With r2SCAN with HSE06 band edges, we obtain for KGeH3 (space group P2_1/m) an n-type pinning energy below the conduction band minimum of 0.16 eV.

With r2SCAN with HSE06 band edges, we obtain for Li8Ta2O9 (space group P-1) (remark: only lower bounds) an n-type pinning energy below the conduction band minimum of 0.21 eV.

With r2SCAN with HSE06 band edges, we obtain for Cd3SiO5 (space group P4/nmm) an n-type pinning energy below the conduction band minimum of -1.02 eV.

Calculations on La3AgSiSe7 (space group P63) with r2SCAN with HSE06 band edges yield an n-type pinning energy below the conduction band minimum of 0.70 eV.

With r2SCAN with HSE06 band edges, we obtain for CaO2 (space group C2/c) (remark: only lower bounds) an n-type pinning energy below the conduction band minimum of 2.72 eV.

Calculations on SrGa2O4 (space group P2_1/c) with r2SCAN with HSE06 band edges yield an n-type pinning energy below the conduction band minimum of -0.24 eV.

With r2SCAN with HSE06 band edges, we obtain for thortveitite-type Sc2Ge2O7 (space group C2/m) (remark: The perfect crystal gains by a distortion that a defect or a carrier set off in another calculation, so it is probably unstable at 0 K, and these numbers are for the undistorted form) an n-type pinning energy below the conduction band minimum of 2.11 eV.

With r2SCAN with HSE06 band edges, we obtain for Bi4V2O11 (space group P-1) an n-type pinning energy below the conduction band minimum of 0.91 eV.

Calculations on BiGa2S4 (space group P4/nnc) with r2SCAN with HSE06 band edges yield an n-type pinning energy below the conduction band minimum of 0.83 eV.

With r2SCAN with HSE06 band edges, we obtain for Ca3AsN (space group Pnma) an n-type pinning energy below the conduction band minimum of -0.50 eV.

Calculations on RbMgAsI6 (space group P312) with r2SCAN+rVV10 with HSE06 band edges yield an n-type pinning energy below the conduction band minimum of 1.85 eV.

Calculations on WOBr4 (space group I4) with r2SCAN+rVV10 with HSE06 band edges yield an n-type pinning energy below the conduction band minimum of -1.40 eV.